r2SCAN meta-GGA gives B_i migration in tetragonal iridium(IV) oxide [P4_2/mnm] (remark: not checked against measurements) a migration energy Em along [001] excluding zero-point energy of 1.55 eV and a [001] migration barrier ΔE_mig including zero-point vibrational energy (ZPVE) of 1.52 eV.